DFT results

boron nitride (BN) in F-43m, #216, Si–vacancy defect pair (Si_B–V_B), charge +1, spin 3/2, about Cs symmetry, nucleus: N with 3 B at 1.53 Å, with the most spin
functional: PBEsol on HSE06 geometries
¹⁴N isotropic hyperfine coupling constant: 11.5 MHz
¹⁴N anisotropic hyperfine constant b (A∥ = a + 2b): 10.2 MHz
¹⁴N NQCC: 1.92 MHz
∫(ρ↑ − ρ↓) dV over the atom's Voronoi cell: 0.598 electrons

wurtzite AlN in P63mc, Zn on Al's site next to a vacancy of Al, charge -1, spin 3/2, about Cs symmetry, nucleus: N with 3 Al at 1.86 to 1.89 Å, 3.49 Å from the atom with the most spin, mean of 2 alike
functional: r2SCAN on HSE06 geometries
remark: in a test radical the isotropic part was over 25% off the all-electron value
¹⁴N isotropic hyperfine coupling constant: 16.4 MHz
¹⁴N anisotropic hyperfine constant b (A∥ = a + 2b): 11.2 MHz